Computed values

hybrid DFT (HSE06) gives the (0001) surface of RhZn2Ga [P63/mmc] (11.9 Å film) (remark: doubtful: it includes the strain energy of another functional's geometry) a surface energy γ of 1.15 J m⁻². DFT (r2SCAN) gives the (010) surface of HgSn3SbAs [P21/m] (6.1 Å film) an electron work function of 4.03 eV. DFT (PBEsol) gives tetragonal tristrontium aluminate (Sr3Al2O6) [I4/mmm] an E_form of -2.99 eV atom⁻¹. Measurements on Sr3Al2O6 (Pa-3) find a formation enthalpy of -3544.7 kJ/mol, or -3.3398 eV/atom (298 K). mBEEF predicts that the (001) surface of monoclinic cadmium metagermanate (CdGeO3) [C2/c] (5.3 Å film) has an EA of 4.59 eV. r²SCAN+rVV10 gives a neutral aluminum monovacancy in orthorhombic In3Al2N5 [Imm2] (30-atom cell) a net magnetic moment of the simulation cell (spin only) of 3 μ_B and a largest on-site spin moment of 0.675 μ_B. DFT (r2SCAN) predicts that rhodium replacing platinum in rhombohedral Ba4PtO6 [R-3c] (1 in 4) has a cell length a of 10.24 Å, a cell parameter along the c axis of 12.68 Å, an average distance from the impurity site to the 6 nearest atoms of 2.074 Å and a volume change per atom of -0.204 %. DFT (r2SCAN) gives a Mo2GaC MAX phase(10-10) slab [P6_3/mmc] (5.3 Å film) a nearest-neighbor distance averaged over all atoms of 2.238 Å, a slab thickness d between the centres of the outermost atoms of 6.258 Å and a minimum interatomic distance of 2.092 Å. hybrid DFT (HSE06) predicts that a rhombohedral Cd2Zn2S3Se(11-20) slab [R3m] (4.0 Å film) has an EA of 3.34 eV.